HSE06 hybrid DFT gives amorphous indium zinc oxide (In:Zn = 2:1 in atomic ratio) with interstitial oxygen (remark: a learned potential made the glass; not checked against measurements, and a related check on crystals missed) a SD of the (0/-2) CTL over sites of 0.16 eV and a standard deviation across defect sites of the 0/-2 thermodynamic transition level measured from the valence band edge of 0.16 eV.